Simulation summary

Formula; Space group; System; Functional; Remark; Workfunction [eV]
AuSnBi; P3m1; (112̄0)-oriented surface, 8.4 Å film; HSE; -; 4.27
rammelsbergite (NiAs2); Pnnm; (100) surface, 4.7 Å film; r2SCAN+rVV10; -; 4.95
Sc₃Ga; Pm3̄m; (311)-oriented surface, 7.8 Å film; MS-PBEl; -; 3.25
MgInAl; P4/nmm; (100)-oriented surface, 9.3 Å film; HSE; -; 3.94
Ni₄Au₃; I4/mmm; (100)-oriented surface, 6.9 Å film; GGA-PBEsol; -; 4.92
TaNb₂Mo₃; Amm2; (010)-oriented surface, 6.4 Å film; r2SCAN+SOC; -; 3.75
Nb₃Ni₅Sb₅; C2; (100)-oriented surface, 13.8 Å film; HISS+SOC; -; 4.44
CaNi₂Cu₄; I4/mmm; (100)-oriented surface, 9.3 Å film; HSE; -; 3.98
Sr₃Co₂O₄Cl₂; -; (101) surface slab, about 8 Å thick, with Fe for the outermost Co; GGA-PBEsol; -; 3.98
Ta₅Nb₆Pd; Immm; (001)-oriented surface, 13.7 Å film; GGA-PBEsol; -; 4.69
Pt₂Sn₅; R3̄m; (101̄1)-oriented surface, 7.8 Å film; r²SCAN; -; 4.32
V₄InC₂Sb; P6̄m2; (112̄0)-oriented surface, 7.7 Å film; r2SCAN+SOC; -; 4.13
MgTaN2; I41/amd; (101) surface, 7.7 Å film; MS-B86bl; doubtful; 2.28
SrCrNiP₂; I4̄m2; (100)-oriented surface, 3.8 Å film; GGA-PBEsol; -; 4.25
Hf₂TiNi; P4/mmm; (110)-oriented surface, 6.6 Å film; LDA; -; 3.57
CaMnSb₂; P4/nmm; (100)-oriented surface, 8.6 Å film; HSE; "not the ground state; doubtful"; 3.95
NbW₂S₃Te₃; Cm; isolated sheet, 2 layers; TASK; doubtful; 4.76
ScPt₃Al₂; P6₃/mmc; (101̄0)-oriented surface, 7.4 Å film; GAM; -; 4.35
UIr₂Ge₂; P4/nmm; (100)-oriented surface, 8.3 Å film; HSE; "not the ground state; doubtful"; 4.39
Ca8PtIn2; C2/m; (001) surface, 6.7 Å film; r²SCAN; -; 3.05
Au₂AgZn; R3̄m; (112̄0)-oriented surface, 13.1 Å film; vdW-DF-cx; -; 4.43
plutonium(III) chloride; P6₃/m; (0001)-oriented surface, 4.2 Å film; GGA-PBEsol; doubtful; 5.39
Mg3Pt7; -; (100) film, about 14 Å thick ({110} on the underlying cubic axes), with Cd for the outermost Mg; GGA-PBEsol; -; 4.70
Sc₄InBiN₂; P6̄m2; (112̄0)-oriented surface, 6.6 Å film; r²SCAN; -; 3.38